{"compound": "ScZr3O", "space_group": "Pm-3m", "method": "MACE-MPA-0 (machine-learned potential)", "remark": "without LO-TO splitting", "highest phonon wavenumber at q = 0 (without LO–TO splitting) [1/cm]": 375}
{"compound": "tetragonal intermetallic Y4Au3Li", "space_group": "P4/mmm, tetragonal", "method": "r2SCAN+SOC", "mean atomic volume [Å³/atom]": 23.6}
{"compound": "cubic Ca3SbCl3", "space_group": "Pm-3m, cubic", "method": "DFT (LDA)", "remark": "doubtful: it includes the strain energy of another functional's geometry", "formation enthalpy [eV atom⁻¹]": -2.02}
{"compound": "rhombohedral tantalum titanium carbide Ta2Ti2C3", "space_group": "R3m, rhombohedral", "method": "r2SCAN+rVV10", "average DOS within approximately ±0.2 eV of the Fermi level [states/eV per atom]": 0.411}